Within PBEsol, a neutral silver-on-aluminum antisite (Ag(Al)) (next to 2 Ag and 10 Cu) in Ag2Cu7Al3 (space group Imm2, orthorhombic) (vs. pure elements, 36 atoms/cell) is found to have an energy of formation of 1.1 eV. Aluminum substituting for gallium (Al(Ga)) in W3Ga (space group Pm-3n, cubic) (on 1 of 8 sublattice sites) was studied in SevenNet-0 (machine-learned potential), where its substitution energy equals -0.5 eV. Aluminum substituting for gallium (Al(Ga)) in Sc4RhPd2Ga (space group R-3m, rhombohedral) (on 1 of 4 sublattice sites) was studied in optPBE-vdW (remark: doubtful: it includes the strain energy of another functional's geometry), where its substitution energy equals 0.3 eV. Within r2SCAN, the (010) facet of YAlN2 (space group Pna2_1, orthorhombic) (10.5 Å thin film) is found to have a surface energy σ of 1.6 J/m². Mg2Rh (space group P-62m, hexagonal) was studied in PET-OMat-S (machine-learned potential), where its cell volume per atom equals 17 A^3/atom. Within LDA, the (10-10) surface of Al2GaB3N6 (space group P31m) (8.6 Å film) is found to have a VBM depth below vacuum of 5.4 eV. Cs4CrTe4 (space group I-42m, tetragonal) was studied in BEEF-vdW, where its hole effective mass (harmonic mean over directions) equals 2.884 mₑ and its largest single-site spin moment (m_max) equals 2.335 μB. A free-standing 2D crystal of LaTlI (space group P-3m1, trigonal) (layer number N = 1) was studied in GW (G0W0@PBEsol), where its calculated Eg equals 0.7 eV. A neutral indium monovacancy (V(In)) (next to 2 As and 2 P) in In4GaP4As (space group I-4m2, tetragonal) (vs. pure elements, 30 atoms/cell) was studied in HSE06 (remark: doubtful: it includes the strain energy of another functional's geometry), where its energy of formation equals 3.5 eV. InGa7P6As2 (space group Cm, monoclinic) was studied in PET-OMat-S (machine-learned potential), where its ΔHf equals -0.4 eV/atom. Within PBEsol, the (10-10) facet of BeZn2STe2 (space group P6_3mc, hexagonal) (6.9 Å thin film) is found to have a surface energy σ of 0.3 J/m². Within PBEsol, a neutral magnesium monovacancy (V(Mg)) in Mg2HfGa5 (space group P-1, triclinic) (vs. pure elements, 32 atoms/cell) (remark: doubtful) is found to have an energy of formation of -0.2 eV.